diamond cubic silicon, Ga-vacancy pair (Ga(Si)–V(Si)), global-minimum configuration found for each charge state by hybrid DFT (HSE06) => lowest principal value of the defect elastic dipole, q = +1, Fermi energy at the valence-band maximum (expansion positive) -2.4 eV, elastic dipole P_mid (intermediate eigenvalue, positive for outward expansion of the crystal), charge +1, EF = VBM -2.4 eV, highest elastic dipole principal value for the defect with charge +1, Fermi level at the top of the valence band (expansion positive) -1.5 eV
amorphous Ga-Zn oxide (Ga:Zn = 1:5), O atom (bonded to 1 Ga and 3 Zn; 2.86 Å from the defect) at interstitial H (charge -1; as H on metal; nearest metals Zn at 1.6 Å, Zn at 1.8 Å, Zn at 3.1 Å, Zn at 3.2 Å and Ga at 3.3 Å) by DFT (r2SCAN) (remark: such values missed their lab check; a learned potential made the glass; usually not the lowest form at this charge) => ¹⁷O quadrupole coupling C_Q (eQV_zz/h) 2.44 MHz, EFG asymmetry parameter η 0.71